Simulation summary

MoCl5 adsorbed on β-Si3N4(0001) with 6.0 OH and 6.0 NH per nm², coverage 0.67 per nm², intact / rev-vdW-DF2//r2SCAN+rVV10 (remark: not checked against measurements; the surface is metastable, as it has a lower form; a bond of the surface opens) / adsorption energy (negative if bound) -1.21 eV
CH3C adlayer on the Ru/Si-terminated RuSi(110) surface (CsCl structure), 0.97 nm² cell / rev-vdW-DF2 (remark: not checked against measurements; a forced packing, past saturation) / mean formation energy per adsorbate (11.3 per nm², against CH4(g) and H2(g)) 2.72 eV / mean formation energy per adsorbate (12.3 per nm², against CH4(g) and H2(g)) 3.01 eV
clean Rh(111), N atom (bonded to 2 C and Si, and to Rh of the surface; one of 2 alike) of intact adsorbed SiMe2(NMe2)2, coverage 1.01 per nm² / r2SCAN on r2SCAN+rVV10 geometries / Bader charge of N (ground state) -1.40 e / Bader charge of N (with the core hole, counting its charge) -1.29 e / adsorbate's gain of Bader electrons with the core hole (which overstates the charge transfer) 0.51
*CH3CH(CH3)O → *CH3C(CH3)O + *H on the N/Ti-terminated TiN(100) facet / rev-vdW-DF2 (remark: not checked against measurements) / reaction energy (each species adsorbed separately) 1.31 eV
solid Sn(C8H15N2)2 (C8H15N2 has SMILES CC(C)(C)N=C1CCC[N-]1), molecular crystal, space group P21/c, 4 formula units per primitive cell / r2SCAN+rVV10//rev-vdW-DF2 (remark: the same calculation in rev-vdW-DF2 missed its lab check on differences between like compounds) / static sublimation energy (no vibrations) 132.1 kJ/mol / sublimation enthalpy at 298 K (estimated as the static energy minus 2RT) 127.2 kJ/mol
Ru(0001) with adsorbed C2H4 and no other surface species or termination layer, coverage 0.99 per nm², intact / r2SCAN+rVV10 / net Bader charge on the adsorbate -0.35 e / work function change on adsorption -0.59 eV
atomic O adsorbed on Al-terminated RuAl(100) precovered with 14.0 O per nm², 1.07 nm² cell / rev-vdW-DF2 (remark: this method missed its lab check on clean surfaces; the surface itself rearranges; the layer rearranges into a lower form than its reference; may include a further rebuilding of the surface) / formation energy (against H2O(g) and H2(g)) -1.58 eV / change in adsorption energy from the clean surface (positive if weaker) -0.48 eV
amorphous indium zinc oxide with an atomic In:Zn ratio of 1:5, O atom (neighbours Zn at 1.89 Å (which has 4 O), Zn at 1.92 Å (4 O), Zn at 1.96 Å (4 O), Zn at 2.04 Å (5 O); 3.36 Å from the defect) at an O vacancy (charge +2; the missing O was bonded to 4 Zn; nearest metals Zn at 1.7 Å, Zn at 2.1 Å, Zn at 2.9 Å, Zn at 2.9 Å and Zn at 3.0 Å) / r2SCAN (remark: not checked against measurements; a learned potential made the glass; without the cell's charged background, about 0.2 eV higher per unit of positive charge; with the core hole its sign may differ) / initial-state O 1s binding-energy shift (relative to its element's mean in the defect-free film) -0.49 eV / initial-state O 1s binding-energy shift (relative to the same atom without the defect) -0.59 eV
one HF molecule on free-standing graphene with a divacancy, in its physisorption well / r2SCAN+rVV10 (remark: the molecule can also react with the sheet) / distance of its centre of mass from the sheet's mid-plane 2.82 Å / lateral distance of its centre of mass from the defect's centre 0.77 Å / angle between the line from the molecule's F to its H and the normal that points away from the sheet 156 degrees / Bader charge of the molecule -0.04 e / shortest distance from the molecule's H to the sheet's C 2.10 Å / F-H bond length in the molecule 0.939 Å
gas-phase reaction Si(GeH3)(OMe)3 → Si(OMe)3 + GeH3 / a collision-limit estimate on ωB97M(2)//PBE0-D3(BJ) (remark: not checked against measurements) / log10 of an upper bound on the high-pressure rate constant in s⁻¹ (200 °C) -17.7 / log10 of an upper bound on the high-pressure rate constant in s⁻¹ (300 °C) -11.5 / log10 of an upper bound on the high-pressure rate constant in s⁻¹ (400 °C) -7.1
native copper oxide modeled as Cu2O(100) with 5.6 bridging OH nm⁻², tetrakis(dimethylamido)hafnium adsorbed on a full inhibitor layer of 3-hexyne (bound by hexyne + H* → C6H11*; 2.8 per nm²), less one molecule per cell,, 1.43 nm² cell / rev-vdW-DF2//r2SCAN+rVV10 (remark: not checked against measurements) / molecular adsorption energy (negative if bound) -0.71 eV
Si interstitial impurity inside a free-standing trigonal-prismatic (2H) MoSe2 monolayer / r2SCAN+rVV10 (remark: the same atoms are lower as another defect; not checked against measurements) / binding energy of the free neutral atom to the sheet (positive if bound) 1.60 eV
NiSi2 (311) in Fm-3m, outer planes as cut: Si/Ni/Si/Si at depths of 0.0/0.4/0.8/1.6 Å / rev-vdW-DF2 (remark: not checked against measurements) / work function 5.04 eV [observed: NiSi2 (Fm-3m): work function 5.03 eV]
diamond cubic Si, Ga–C defect pair (Ga_{Si}–C_{i}), charge 0, spin 1/2, about C2v symmetry, nucleus: Si with 1 Ga at 2.32 Å and 3 Si at 2.33 to 2.34 Å, 3.51 Å from the atom with the most spin, mean of 2 alike / HSE06 (remark: the isotropic part lacks core polarization) / principal ²⁹Si hyperfine value (smallest in size) -34.6 MHz / principal ²⁹Si hyperfine value (middle in size) -34.9 MHz / principal ²⁹Si hyperfine value (largest in size) -49.1 MHz
the reactant complex of the gas-phase oxidative addition Rh(C2H4)Cp + HCl → RhH(C2H4)CpCl, singlet / ωB97M-V//ωB97X-D3(BJ) (remark: not checked against measurements) / enthalpy at 298 K relative to the separated reactants -48.3 kJ/mol
Ir(111) surface reaction cyclo[CH2CH2CHCHCH]* → HCp* + H* (HCp = cyclopentadiene) / harmonic transition-state theory on rev-vdW-DF2 (remark: this method missed its lab check on barriers) / log10 of the forward rate constant in s⁻¹ (200 °C) 10.3 / log10 of the forward rate constant in s⁻¹ (300 °C) 10.7 / log10 of the forward rate constant in s⁻¹ (400 °C) 11.1 / log10 of the backward rate constant in s⁻¹ (300 °C, per site at unit coverages) 5.6
clean Cu(111), I atom (bonded to Zr, and to Cu of the surface; one of 2 alike) of intact adsorbed ZrI4, coverage 1.14 per nm² / RPBE ΔSCF on r2SCAN+rVV10 geometries (remark: its lab check passed, but had no case like this) / core-level I 3d5/2 binding energy (from the Fermi level, calibrated to one measured line) 619.67 eV
amorphous indium zinc oxide with an atomic In:Zn ratio of 1:3, In atom (neighbours O at 2.06, 2.08, 2.10, 2.19 and 2.27 Å; nearest metal Zn at 3.07 Å; 4.53 Å from the defect) at interstitial H (charge 0; as H on metal; nearest metals Zn at 1.7 Å, Zn at 2.1 Å, Zn at 2.8 Å, Zn at 3.0 Å and Zn at 3.1 Å) / HSE06 on r2SCAN geometries (remark: a learned potential made the glass; the structure isn't a minimum in HSE06; this form is never the stable one in HSE06) / net s spin on the atom (in its PAW sphere) -0.001 electrons / net p spin on the atom (in its PAW sphere) 0.000 electrons / net d spin on the atom (in its PAW sphere) 0.000 electrons
free pair of neutral zirconium and cadmium atoms, lowest electronic state found / scalar-relativistic r2SCAN / highest occupied orbital energy (0.3 Å apart) -5.04 eV / highest occupied orbital energy (0.35 Å apart) -4.19 eV / highest occupied orbital energy (0.4 Å apart) -4.19 eV / highest occupied orbital energy (0.45 Å apart) -3.78 eV / highest occupied orbital energy (0.5 Å apart) -4.13 eV / highest occupied orbital energy (0.6 Å apart) -4.02 eV
free-standing (201) slab of antipolar orthorhombic (Pbca) Hf0.5Zr0.5O2 with 8 cation layers, indexed on a 10.0 × 5.2 × 5.1 Å cell, Hf and Zr in alternate planes, bare / r2SCAN+rVV10 (remark: not checked against measurements) / surface stress along the cell's 5.24 Å edge (positive if tensile) -1.01 N/m / surface stress perpendicular to the cell's 5.24 Å edge (positive if tensile) 7.42 N/m / magnitude of the shear surface stress along the cell's 5.24 Å edge 0.00 N/m
gaseous N,N'-diisopropyl-N'',N''-dimethylguanidine (Hguan), C atom (bonded to 3 H and C; C-C 1.53 Å; one of 2 alike), isolated molecule / HSE06 ΔSCF on r2SCAN+rVV10 geometries / core-level C 1s binding energy (from the vacuum level, calibrated to one measured line) 290.37 eV / core-level C 1s binding-energy shift (relative to C bonded to 4 H in gaseous CH4) -0.47 eV
Si in place of one Al atom 2.1 Å below the Al/Co-terminated CoAl(110) surface / rev-vdW-DF2 (remark: this method missed its lab check on pure metals) / substitution energy (Si taken from solid Si, Al returned to solid Al) -0.31 eV / segregation energy (from the like site 4.1 Å deep, negative if this site is favored) -0.24 eV
the aqueous reaction H2O2 + Mo(O)2(OH)(OMo(O)2(OH)) → Mo(O)2(OH)2 + Mo(O)2(OH)(OOH), undissociated molecules at 1 mol/L in pure water, no explicit solvent / ωB97M-V/SMD//B3LYP-D4 (remark: checked against only a few measurements) / Gibbs energy of reaction at 25 °C 16.4 kJ/mol / electronic energy of reaction 22.4 kJ/mol
Cl⁺ elimination from CHFCl2⁺ in vacuum to yield CHFCl / ωB97M-V//ωB97X-D3(BJ) (remark: not checked against measurements) / dissociation energy at 0 K 5.18 eV